Computed values

LiNa3Cs2F6 in C2 was studied in DFT (r2SCAN), where its me* equals 0.53 m_e. Within DFT (PBEsol), ZnCdMgSe2S in C2 is found to have a me* of 0.13 m_e. SbScS2Te in Cm was studied in AK13, where its me* equals 1.16 m_e. RhLiS2 in P-3m1 was studied in vdW-DF-cx, where its me* equals 0.60 m_e. Within DFT (PBEsol), CaPb3Te4 in Cmmm (remark: doubtful) is found to have a me* of 0.13 m_e. Within hybrid DFT (HSE06), TlCs2Cl3 in Immm is found to have a me* of 0.70 m_e. Within r2SCAN+SOC, MgZnGe2As4 in I-4 is found to have a me* of 0.06 m_e. CuCd2GaSe4 in I-4 was studied in OFR2 (remark: doubtful: the gap is so narrow that the bands may be inverted), where its me* equals 0.04 m_e. Within DFT (r2SCAN), In2Cu2SO3 in Cm (remark: doubtful: the cells may differ in a second way, such as a distortion that only some of them made, so their differences needn't come from the stated change) is found to have a me* of 0.44 m_e. Within mTASK, TiSiO4 (titanium orthosilicate) in Pmc21 (remark: doubtful) is found to have a me* of 1.82 m_e. Within hybrid DFT (HSE06), YGaF6 in Fm-3m is found to have a me* of 0.59 m_e. SnSi6C7 in I-4m2 was studied in rev-vdW-DF2 (remark: doubtful), where its me* equals 0.36 m_e.